Within MACE-MPA-0 (machine-learned potential), Pb₂ZnS₃ (space group P3m1) is found to have a formation energy of -0.46 eV/atom.

Within PBEsol, L12 PtNi3 (space group Pm-3m) is found to have a volume of 11.7 Å³/atom.

Within PBE, TiTa₂Nb₂N₅ (space group C2/m) (biaxial ε_∥ = +1%, (001) plane) is found to have a volume of 10.8 Å³/atom.

Within PBEsol, Y2O3 (space group Pccn) is found to have an energy relative to the P42/mcm structure of -166.7 meV/atom.

Within PBE, α-NaAlO2 (space group R-3m) (+2.4% biaxial strain in the (0001) plane, other dimensions held) is found to have a calculated band gap of 4.21 eV.

SiGe (space group P-3m1) (+4.5% biaxial strain in the (0001) plane, other dimensions held) was studied in Tersoff (force field), where its energy relative to the unstrained cell equals 53.09 meV/atom and its mean in-plane stress, positive in tension equals 8.044 GPa.

SnGeGaSb₃Te₈ (space group Pm) was studied in PBE+D3(BJ), where its lattice constant a equals 7.253 Å, its lattice constant b equals 4.162 Å, its lattice constant c equals 13.63 Å, its density equals 6.753 g/cm³, its mean distance to the nearest neighbour equals 2.921 Å and its β of the conventional cell equals 100.1 °.

Pb₂SiGe₃ (space group P3m1) was studied in PBEsol, where its density of states within about 0.2 eV of the Fermi level equals 0.134 states/eV per atom.